Simulation summary

* InGaZnO4 in the amorphous phase, O atom (bonded to 2 In and 2 Ga; to 1 In and 2 Ga without the defect; 3.85 Å from the defect) at an O vacancy (charge 0; the missing O was bonded to 2 Ga and 1 Zn; nearest metals Ga at 1.1 Å, Zn at 2.1 Å, Ga at 2.8 Å, Ga at 3.0 Å and Ga at 3.2 Å): r2SCAN meta-GGA (remark: such values missed their lab check; a learned potential made the glass) NQCC C_Q for ¹⁷O -4.04 MHz, asymmetry parameter of the nuclear quadrupole interaction 0.87